* TlSbO4 (Cmmm): hybrid DFT (HSE06) calculated electronic band gap 1.22 eV
* Ge2S3 (Pnma): r2SCAN+rVV10 shear elastic modulus 18.4 GPa, elastic modulus 45.7 GPa, negative ratio of transverse to axial strain 0.24, calculated density 3.87 g/cm³, bulk modulus (K) 24.6 GPa, A_U 2.3; vs lab value: Ge2S3 (amorphous): shear modulus 10.46 GPa (glass, listed for glass transition range), Poisson's ratio 0.244 (glass)